Computed values

| formula | symmetry | method | remark | result | measured |
|---|---|---|---|---|---|
| LaPdGe | Pnma | a learned potential, Reuss's bound at 300 K, on a structure that the potential relaxed and DFT didn't | - | Reuss bulk modulus at 300 K from a machine-learning interatomic potential 83.5 GPa | - |
| hexagonal BaPbSn4 | P6/mmm | GGA-PBEsol | - | ρ_calc 7.66 g/cm³; total density of states (TDOS) at E_F 0.49 per eV per atom | - |
| HoPd5Ge3 | Amm2 | GGA-PBEsol | - | full-QHA α_V/3 at 300 K (PBEsol) 15.6 ×10⁻⁶ K⁻¹; PBEsol share of the thermal expansion from γ > 0 modes offset by γ < 0 modes at 300 K 0.0 % | - |
| CsPd3PbSe2 | R-3m | r2SCAN meta-GGA | - | rms group velocity of electrons at the Fermi energy 3.17 10⁵ m/s; ratio of the second-smallest to the smallest plasma frequency 5.0 | - |
| Na2(NO2)(NO3) | P1 | HSE06 hybrid DFT | - | theoretical smallest direct band-gap energy E_g,dir 4.56 eV | - |
| triclinic CsHO7S2 | P-1 | at 0 K, the Pockels tensor | - | largest clamped electro-optic coefficient 0.00 pm/V; maximum clamped n³r/ε (ε along the applied field) 0.00 pm/V; n³r^S in the optimum orientation 0.0 pm/V | - |
| cubic Ba2F6Mg | Fm-3m | r2SCAN meta-GGA | without LO-TO splitting | highest phonon wavenumber at q = 0 (without LO–TO splitting) 520 cm⁻¹ | - |
| hexagonal NNaSn | P6_3mc | HSE06 hybrid DFT | - | theoretical band-gap energy 1.8 eV | - |
| rhombohedral O6Pb2TeZn | R3m | r2SCAN meta-GGA | - | theoretical band-gap energy 1.8 eV | - |
| hexagonal BaCoH6Na | P6_3mc | r2SCAN meta-GGA | - | hydrostatic piezoelectric charge coefficient 5.4 pC/N; minimum principal strain per unit electric field along the polar axis -6.1 pC/N; largest shear component of the piezoelectric tensor d_ij 23.4 pC/N; maximum thickness-shear mode (TSM) coupling k² 9.8 % | - |
| rhombohedral Ba3S4Sn | R3m | DD-RSH-CAM with spin-orbit coupling | - | theoretical E_g^dir − E_g (DD-RSH-CAM) 0.04 eV | - |
| tetragonal O3W | I4mm | r²SCAN+D4 | - | electron effective mass for density of states calculations 1.45 m0; smallest splitting between the lowest and next conduction bands near the conduction band minimum 3.72 eV; m*_e along the lightest axis 0.22 m0; energy separation to the next conduction band at the CBM 4.05 eV; density of states effective mass of holes m_dh 4.48 m0; minimum splitting between the top two valence bands near the VBM 1.11 eV | O3W (P21/c): electron mass 0.9 m_e (298 K, approximate value) |